{"formula": "gaseous CHF2CHF", "case": "name: 1,2,2-trifluoroethyl radical", "xc": "G0W0@ωB97X-D3(BJ)//ωB97X-D3(BJ)", "remark": "not checked against measurements", "ionization energy of occupied level 7, counted from the highest, degenerate levels grouped [eV]": 16.7, "ionization energy of occupied level 8, counted from the highest, degenerate levels grouped [eV]": 17.7, "ionization energy of occupied level 9, counted from the highest, degenerate levels grouped [eV]": 18.3, "ionization energy of occupied level 10, counted from the highest, degenerate levels grouped [eV]": 19.2, "ionization energy of occupied level 11, counted from the highest, degenerate levels grouped [eV]": 19.4, "ionization energy of occupied level 12, counted from the highest, degenerate levels grouped [eV]": 19.9}
{"formula": "gaseous SiHMeCl2", "case": "name: dichloro(methyl)silane", "xc": "G0W0@ωB97X-D3(BJ)//ωB97X-D3(BJ)", "ionization energy of occupied level 7, counted from the highest, degenerate levels grouped [eV]": 17.7}
{"formula": "gaseous FeCl(CO)3", "case": "name: tricarbonylchloroiron", "xc": "G0W0@ωB97X-D3(BJ)//ωB97X-D3(BJ)", "remark": "not checked against measurements; a ground state's spin is unsure", "ionization energy of occupied level 7, counted from the highest, degenerate levels grouped [eV]": 9.7, "ionization energy of occupied level 8, counted from the highest, degenerate levels grouped [eV]": 10.7, "ionization energy of occupied level 9, counted from the highest, degenerate levels grouped [eV]": 10.7, "ionization energy of occupied level 10, counted from the highest, degenerate levels grouped [eV]": 10.7, "ionization energy of occupied level 11, counted from the highest, degenerate levels grouped [eV]": 10.9, "ionization energy of occupied level 12, counted from the highest, degenerate levels grouped [eV]": 11.4}
{"formula": "gaseous Cu(NMe2)2", "case": "name: bis(dimethylamido)copper", "xc": "G0W0@ωB97X-D3(BJ)//ωB97X-D3(BJ)", "remark": "not checked against measurements", "ionization energy of occupied level 7, counted from the highest, degenerate levels grouped [eV]": 9.9, "ionization energy of occupied level 8, counted from the highest, degenerate levels grouped [eV]": 10.2, "ionization energy of occupied level 9, counted from the highest, degenerate levels grouped [eV]": 10.5, "ionization energy of occupied level 10, counted from the highest, degenerate levels grouped [eV]": 10.8, "ionization energy of occupied level 11, counted from the highest, degenerate levels grouped [eV]": 11.3, "ionization energy of occupied level 12, counted from the highest, degenerate levels grouped [eV]": 12.6}
{"formula": "gaseous SiH2(py)", "case": "name: dihydrido(pyridine)silicon", "xc": "G0W0@ωB97X-D3(BJ)//ωB97X-D3(BJ)", "ionization energy of occupied level 7, counted from the highest, degenerate levels grouped [eV]": 14.3, "ionization energy of occupied level 8, counted from the highest, degenerate levels grouped [eV]": 14.9, "ionization energy of occupied level 9, counted from the highest, degenerate levels grouped [eV]": 15.9, "ionization energy of occupied level 10, counted from the highest, degenerate levels grouped [eV]": 16.6, "ionization energy of occupied level 11, counted from the highest, degenerate levels grouped [eV]": 17.0, "ionization energy of occupied level 12, counted from the highest, degenerate levels grouped [eV]": 17.2}
{"formula": "gaseous GeMe2I", "case": "name: iododimethylgermanium", "xc": "G0W0@ωB97X-D3(BJ)//ωB97X-D3(BJ)", "remark": "not checked against measurements", "ionization energy of occupied level 7, counted from the highest, degenerate levels grouped [eV]": 11.2, "ionization energy of occupied level 8, counted from the highest, degenerate levels grouped [eV]": 11.5, "ionization energy of occupied level 9, counted from the highest, degenerate levels grouped [eV]": 14.4, "ionization energy of occupied level 10, counted from the highest, degenerate levels grouped [eV]": 14.8, "ionization energy of occupied level 11, counted from the highest, degenerate levels grouped [eV]": 15.7, "ionization energy of occupied level 12, counted from the highest, degenerate levels grouped [eV]": 16.4}
{"formula": "gaseous Sn(vinyl)", "case": "name: vinyltin", "xc": "G0W0@ωB97X-D3(BJ)//ωB97X-D3(BJ)", "remark": "not checked against measurements", "ionization energy of occupied level 7, counted from the highest, degenerate levels grouped [eV]": 14.4, "ionization energy of occupied level 8, counted from the highest, degenerate levels grouped [eV]": 15.8, "ionization energy of occupied level 9, counted from the highest, degenerate levels grouped [eV]": 15.9, "ionization energy of occupied level 10, counted from the highest, degenerate levels grouped [eV]": 18.8, "ionization energy of occupied level 11, counted from the highest, degenerate levels grouped [eV]": 24.0}
{"formula": "gaseous Ir(CNMe)", "case": "name: (methyl isocyanide)iridium", "xc": "G0W0@ωB97X-D3(BJ)//ωB97X-D3(BJ)", "remark": "not checked against measurements", "ionization energy of occupied level 7, counted from the highest, degenerate levels grouped [eV]": 15.2, "ionization energy of occupied level 8, counted from the highest, degenerate levels grouped [eV]": 16.2, "ionization energy of occupied level 9, counted from the highest, degenerate levels grouped [eV]": 18.4, "ionization energy of occupied level 10, counted from the highest, degenerate levels grouped [eV]": 24.7, "ionization energy of occupied level 11, counted from the highest, degenerate levels grouped [eV]": 29.4}
{"formula": "gaseous Si(nBu)F3", "case": "name: butyltrifluorosilane", "xc": "G0W0@ωB97X-D3(BJ)//ωB97X-D3(BJ)", "ionization energy of occupied level 7, counted from the highest, degenerate levels grouped [eV]": 15.3, "ionization energy of occupied level 8, counted from the highest, degenerate levels grouped [eV]": 15.3, "ionization energy of occupied level 9, counted from the highest, degenerate levels grouped [eV]": 15.8, "ionization energy of occupied level 10, counted from the highest, degenerate levels grouped [eV]": 15.8, "ionization energy of occupied level 11, counted from the highest, degenerate levels grouped [eV]": 16.6, "ionization energy of occupied level 12, counted from the highest, degenerate levels grouped [eV]": 16.8}
{"formula": "gaseous Ru(dmbd)(CO)3", "case": "name: tricarbonyl(2,3-dimethylbutadiene)ruthenium", "xc": "G0W0@ωB97X-D3(BJ)//ωB97X-D3(BJ)", "remark": "not checked against measurements", "ionization energy of occupied level 7, counted from the highest, degenerate levels grouped [eV]": 12.8, "ionization energy of occupied level 8, counted from the highest, degenerate levels grouped [eV]": 13.3, "ionization energy of occupied level 9, counted from the highest, degenerate levels grouped [eV]": 14.0, "ionization energy of occupied level 10, counted from the highest, degenerate levels grouped [eV]": 14.6, "ionization energy of occupied level 11, counted from the highest, degenerate levels grouped [eV]": 15.0, "ionization energy of occupied level 12, counted from the highest, degenerate levels grouped [eV]": 15.1}
{"formula": "gaseous Cu(nacnac)(PH3)", "case": "name: (N,N'-dimethyl-2,4-pentanediiminato)(phosphine)copper", "xc": "G0W0@ωB97X-D3(BJ)//ωB97X-D3(BJ)", "remark": "not checked against measurements", "ionization energy of occupied level 7, counted from the highest, degenerate levels grouped [eV]": 9.8, "ionization energy of occupied level 8, counted from the highest, degenerate levels grouped [eV]": 10.3, "ionization energy of occupied level 9, counted from the highest, degenerate levels grouped [eV]": 10.6, "ionization energy of occupied level 10, counted from the highest, degenerate levels grouped [eV]": 11.0, "ionization energy of occupied level 11, counted from the highest, degenerate levels grouped [eV]": 12.2, "ionization energy of occupied level 12, counted from the highest, degenerate levels grouped [eV]": 12.3}
{"formula": "gaseous SiCl3Br", "case": "name: bromotrichlorosilane", "xc": "G0W0@ωB97X-D3(BJ)//ωB97X-D3(BJ)", "ionization energy of occupied level 7, counted from the highest, degenerate levels grouped [eV]": 18.1}